formula & symmetry & system & functional & result \\
\hline
Bi11Ba13O36(212) slab & #2 & terminated by 2 O over 4 O and, on the other side, terminated by O over Ba12O10 & r2SCAN & mean surface excess energy per unit area 0.77 J/m2; mean tensile surface stress τ (in-plane average) 0.6 N/m \\
palmierite-type strontium orthovanadate(01-15) slab & - & terminated by O over 2 O & r2SCAN & energy of filled surface states above the top of the valence band 0.12 eV; average surface stress (fxx + fyy)/2 (positive in tension) 0.9 N/m \\